Computed values

Formula, Space group, System, Functional, Remark, Result, observed
La2Pd2Al, C2/c, (110) surface, DFT (r2SCAN), -, E_surf 1.04 J m⁻², -
rhombohedral Ni3Gd2Si, "R-3m, rhombohedral", -, r2SCAN+rVV10, the magnetic order is undecided, net spin moment 0.00 Bohr magnetons per atom, -
beta-SnSe, -, -, optB86b-vdW, -, formation energy per atom -0.46 eV atom⁻¹, "formation enthalpy = -94.5 kJ/mol (β, 298 K)"
(210)-oriented monoclinic La4Ge5Si2 surface, "P2/m, monoclinic", -, DFT (r2SCAN), -, workfunction 3.44 eV, -